## Ge/SiGe (Ge content 53.125%) heterostructure grown on Si0.3125Ge0.6875(110)
HSE06 + SOC results
conduction band offset (second layer relative to the first layer): -0.0838 eV
valence band offset (first layer relative to the second layer): 0.437 eV
calculated energy gap of the first layer: 0.624 eV
calculated energy gap of the second layer: 0.977 eV

## PbHfO3/Sr0.5Pb0.5ZrO3 on PbHfO3(001)
a dielectric-dependent hybrid + SOC results
remark: this method failed a lab check: barrier for electrons
conduction band offset (second layer relative to the first layer): 0.852 eV

## In0.625Ga0.375As0.0625P0.9375/In0.4375Al0.375Ga0.1875As on In0.375Al0.625As(001)
HSE06 + SOC results
conduction band offset (second layer relative to the first layer): 0.0161 eV
valence band offset (first layer relative to the second layer): -0.167 eV
calculated energy gap of the first layer: 1.43 eV
calculated energy gap of the second layer: 1.28 eV

## In0.5625Al0.125Ga0.3125As/GaAs0.4375Sb0.5625 on InP(110)
HSE06 + SOC results
conduction band offset (second layer relative to the first layer): 0.423 eV
valence band offset (first layer relative to the second layer): -0.502 eV
calculated energy gap of the first layer: 0.774 eV
calculated energy gap of the second layer: 0.695 eV